reaction HCOOH* → HCO* + OH* on Ru(0001) precovered with 2.9 tmm per nm², 1.02 nm² cell, tmm: trimethylenemethane / rev-vdW-DF2 / carbon-oxygen distance in the activated complex (bond being broken): 2.04 Å / rigid-slab imaginary frequency at the first-order saddle point, given as a positive number: 238 1/cm / Bader charge on the adsorbate in the transition state (net): -0.85 e / ZPE difference between transition state and initial state: -0.06 eV
CH3OH* dissociating to CH3* + OH* on Mo/Si-terminated tetragonal MoSi2 (110) / rev-vdW-DF2 / carbon-oxygen distance in the activated complex (bond being broken): 2.06 Å / rigid-slab imaginary frequency at the first-order saddle point, given as a positive number: 465 1/cm / Bader charge on the adsorbate in the transition state (net): -0.50 e / ZPE difference between transition state and initial state: -0.16 eV
elementary step HCHO* → CH2* + O* on Mo(110) precovered with 2.3 cyclopentadienyl groups per nm², lateral cell area: 1.75 nm² / rev-vdW-DF2 / carbon-oxygen distance in the activated complex (bond being broken): 1.89 Å / rigid-slab imaginary frequency at the first-order saddle point, given as a positive number: 509 1/cm / Bader charge on the adsorbate in the transition state (net): -1.31 e / ZPE difference between transition state and initial state: -0.06 eV